{"compound": "Li5Sr2Pd5", "space_group": "Pmmm", "system": "beryllium in an interstitial position", "method": "r2SCAN meta-GGA", "change of the cell's net moment with one Be atom added [μB]": 0.00}
{"compound": "Ti3Nb2B6", "space_group": "Cmmm", "system": "beryllium in an interstitial position", "method": "r2SCAN meta-GGA", "change of the cell's net moment with one Be atom added [μB]": 0.00}